Computed values

With rev-vdW-DF2, we obtain for MoTe4Ti (P-6m2) a volumetric mass density of 6.945 g cm⁻³, an avg. NN distance rNN of 2.756 Å, a cell parameter a of 3.623 Å, a unit cell dimension c of 13.76 Å and a Ti-site bond length averaged over the 6 nearest neighbours of 2.765 Å.

With DFT (PBEsol), we obtain for C4ScSr (C2/m) a volumetric mass density of 3.588 g cm⁻³, an avg. NN distance rNN of 1.679 Å, a cell parameter a of 7.300 Å, a cell length b of 3.601 Å, a unit cell dimension c of 7.189 Å and a lattice angle β of the conventional cell of 117.8 degrees.

With DFT (PBEsol), we obtain for Bi2Cs (Fd-3m) a volumetric mass density of 8.172 g cm⁻³, an avg. NN distance rNN of 3.604 Å, a cell parameter a of 9.639 Å and a Cs-site bond length averaged over the 16 nearest neighbours of 4.040 Å. As measured, it has a = 9.746 Å (C15).

With rev-vdW-DF2, we obtain for Ga2B2N3P (P-6m2) a volumetric mass density of 3.337 g cm⁻³, an avg. NN distance rNN of 1.870 Å, a cell parameter a of 3.240 Å, a unit cell dimension c of 12.81 Å and a Ga-site bond length averaged over the 3 nearest neighbours of 1.870 Å.

With DFT (PBE), we obtain for BInPSb (R3m) a volumetric mass density of 5.171 g cm⁻³, an avg. NN distance rNN of 2.208 Å, a cell parameter a of 3.953 Å, a unit cell dimension c of 19.81 Å and an In-site bond length averaged over the 3 nearest neighbours of 2.514 Å.

Calculations on zinc-blende beryllia with DFT (PBEsol) yield a volumetric mass density of 3.019 g cm⁻³, an avg. NN distance rNN of 1.647 Å, a cell parameter a of 3.803 Å and a shortest interatomic distance involving Be of 1.647 Å. Measurements on BeO (bromellite, P63mc) find a density of 3.02 g/cm³.

With DFT (PBE), we obtain for ordered Ba0.5Sr0.5ZrO3 (Cmmm) a volumetric mass density of 5.650 g cm⁻³, an avg. NN distance rNN of 2.244 Å, a cell parameter a of 8.344 Å, a cell length b of 8.400 Å, a unit cell dimension c of 4.222 Å and a shortest interatomic distance involving Zr of 2.100 Å.

Calculations on HfO6PbSr2 (I4/m) with DFT (PBE) yield a volumetric mass density of 7.495 g cm⁻³, an avg. NN distance rNN of 2.196 Å, a cell parameter a of 5.856 Å, a unit cell dimension c of 8.487 Å and a Pb-site bond length averaged over the 6 nearest neighbours of 2.184 Å.

Calculations on tin ditelluride (P-3m1) with PBE+D3(BJ) yield a volumetric mass density of 6.823 g cm⁻³, an avg. NN distance rNN of 3.039 Å, a cell parameter a of 4.315 Å, a unit cell dimension c of 5.643 Å and a Sn-site bond length averaged over the 6 nearest neighbours of 3.039 Å.

With DFT (PBEsol), we obtain for ordered In0.5Al0.5P0.75Sb0.25 (Amm2) (atomic ordering with Imm2 symmetry) a volumetric mass density of 4.163 g cm⁻³, an avg. NN distance rNN of 2.464 Å, a cell parameter a of 4.136 Å, a cell length b of 8.221 Å and a unit cell dimension c of 11.69 Å.

Calculations on AsSZn (Pnma) with DFT (r2SCAN) yield a volumetric mass density of 4.217 g cm⁻³, an avg. NN distance rNN of 2.322 Å, a cell parameter a of 12.35 Å, a cell length b of 3.682 Å, a unit cell dimension c of 5.970 Å and an As-site bond length averaged over the 4 nearest neighbours of 2.587 Å.

With DFT (PBEsol), we obtain for MoN2Zr (P4/mmm) a volumetric mass density of 8.253 g cm⁻³, an avg. NN distance rNN of 2.210 Å, a cell parameter a of 3.125 Å, a unit cell dimension c of 4.434 Å and a Zr-site bond length averaged over the 6 nearest neighbours of 2.212 Å.